Simulation summary

LaNi2Ge (R-3m, no. 166)
functional: DFT-r2SCAN
mean Bader atomic volume of lanthanum: 22.7 Å3
mean Bader atomic volume of nickel: 15.3 Å3
mean Bader atomic volume of germanium: 18.7 Å3

Cs2IBr7 (I4/mmm, no. 139)
functional: r²SCAN+rVV10
mean Bader atomic volume of cesium: 45.8 Å3
mean Bader atomic volume of iodine: 26.6 Å3
mean Bader atomic volume of bromine: 39.9 Å3

Ca8Ag2Bi (C2/m)
functional: DFT-r2SCAN
mean Bader atomic volume of calcium: 21.9 Å3
mean Bader atomic volume of silver: 62.9 Å3
mean Bader atomic volume of bismuth: 70.5 Å3

ScTlPo2 (R-3m)
functional: r²SCAN+rVV10
mean Bader atomic volume of scandium: 12.8 Å3
mean Bader atomic volume of thallium: 32.0 Å3
mean Bader atomic volume of polonium: 44.1 Å3

CuMn5Se8 (F-43m, no. 216)
functional: DFT-r2SCAN
mean Bader atomic volume of copper: 15.4 Å3
mean Bader atomic volume of manganese: 11.9 Å3
mean Bader atomic volume of selenium: 28.1 Å3

C18H8Ag3N3O3 (C2/c, no. 15)
functional: r²SCAN+rVV10
mean Bader atomic volume of silver: 20.2 Å3
mean Bader atomic volume of carbon: 11.3 Å3
mean Bader atomic volume of oxygen: 15.7 Å3
mean Bader atomic volume of nitrogen: 15.2 Å3
mean Bader atomic volume of hydrogen: 6.3 Å3

LaMgPd (Pmma, no. 51)
functional: DFT-r2SCAN
mean Bader atomic volume of lanthanum: 25.3 Å3
mean Bader atomic volume of magnesium: 12.6 Å3
mean Bader atomic volume of palladium: 35.4 Å3

PbSn2As2 (R-3m, no. 166)
functional: r²SCAN+rVV10
mean Bader atomic volume of lead: 26.1 Å3
mean Bader atomic volume of tin: 25.2 Å3
mean Bader atomic volume of arsenic: 27.4 Å3

YNi2Al (Pmma, no. 51)
functional: DFT-r2SCAN
mean Bader atomic volume of yttrium: 15.5 Å3
mean Bader atomic volume of nickel: 16.4 Å3
mean Bader atomic volume of aluminum: 16.8 Å3

SrCa2Fe6As6 (C2/m, no. 12)
functional: DFT-r2SCAN
mean Bader atomic volume of strontium: 18.6 Å3
mean Bader atomic volume of calcium: 14.8 Å3
mean Bader atomic volume of iron: 13.0 Å3
mean Bader atomic volume of arsenic: 26.6 Å3

MgInGe (P-62m, no. 189)
functional: DFT-r2SCAN
mean Bader atomic volume of magnesium: 7.1 Å3
mean Bader atomic volume of indium: 25.6 Å3
mean Bader atomic volume of germanium: 32.3 Å3

Eu6In2NH (Fm-3m)
functional: r²SCAN+rVV10
mean Bader atomic volume of europium: 23.3 Å3
mean Bader atomic volume of indium: 47.4 Å3
mean Bader atomic volume of nitrogen: 15.0 Å3
mean Bader atomic volume of hydrogen: 10.5 Å3

NbO(PO4) (Cc, no. 9)
functional: DFT-r2SCAN
mean Bader atomic volume of niobium: 9.1 Å3
mean Bader atomic volume of phosphorus: 2.7 Å3
mean Bader atomic volume of oxygen: 15.6 Å3

La2RhPd3Si4 (P-4m2, no. 115)
functional: DFT-r2SCAN
mean Bader atomic volume of lanthanum: 20.5 Å3
mean Bader atomic volume of rhodium: 19.9 Å3
mean Bader atomic volume of palladium: 20.0 Å3
mean Bader atomic volume of silicon: 15.1 Å3

C10H10AgBF4N4S (P21212, no. 18)
functional: r²SCAN+rVV10
mean Bader atomic volume of silver: 21.5 Å3
mean Bader atomic volume of boron: 1.0 Å3
mean Bader atomic volume of carbon: 8.9 Å3
mean Bader atomic volume of nitrogen: 14.3 Å3
mean Bader atomic volume of hydrogen: 5.8 Å3
mean Bader atomic volume of sulfur: 25.1 Å3

Ca2NiRhSi2 (P-4m2, no. 115)
functional: DFT-r2SCAN
mean Bader atomic volume of calcium: 14.9 Å3
mean Bader atomic volume of nickel: 14.5 Å3
mean Bader atomic volume of rhodium: 20.4 Å3
mean Bader atomic volume of silicon: 24.7 Å3

BaRuIn2Ga (P4/mmm, no. 123)
functional: DFT-r2SCAN
mean Bader atomic volume of barium: 29.2 Å3
mean Bader atomic volume of ruthenium: 22.8 Å3
mean Bader atomic volume of indium: 27.5 Å3
mean Bader atomic volume of gallium: 23.4 Å3

Ca4YSe5 (I4/m, no. 87)
functional: r²SCAN+rVV10
mean Bader atomic volume of calcium: 13.7 Å3
mean Bader atomic volume of yttrium: 16.1 Å3
mean Bader atomic volume of selenium: 36.0 Å3

PtInGa4 (P21/m, no. 11)
functional: DFT-r2SCAN
mean Bader atomic volume of platinum: 22.4 Å3
mean Bader atomic volume of indium: 20.3 Å3
mean Bader atomic volume of gallium: 17.0 Å3

ScCuZn (P-62m, no. 189)
functional: DFT-r2SCAN
mean Bader atomic volume of scandium: 11.5 Å3
mean Bader atomic volume of copper: 19.0 Å3
mean Bader atomic volume of zinc: 17.7 Å3

V2O2(CN2) (P-3m1, no. 164)
functional: DFT-r2SCAN
mean Bader atomic volume of vanadium: 8.3 Å3
mean Bader atomic volume of carbon: 6.1 Å3
mean Bader atomic volume of oxygen: 10.1 Å3
mean Bader atomic volume of nitrogen: 14.1 Å3

RbHgScTe3 (Cmcm, no. 63)
functional: r²SCAN+rVV10
mean Bader atomic volume of rubidium: 28.8 Å3
mean Bader atomic volume of mercury: 25.7 Å3
mean Bader atomic volume of scandium: 12.3 Å3
mean Bader atomic volume of tellurium: 43.8 Å3

ZrRuIr2 (P4/mmm)
functional: DFT-r2SCAN
mean Bader atomic volume of zirconium: 11.1 Å3
mean Bader atomic volume of ruthenium: 15.1 Å3
mean Bader atomic volume of iridium: 17.7 Å3

La6ON5 (C2/m, no. 12)
functional: DFT-r2SCAN
mean Bader atomic volume of lanthanum: 20.2 Å3
mean Bader atomic volume of oxygen: 15.0 Å3
mean Bader atomic volume of nitrogen: 16.9 Å3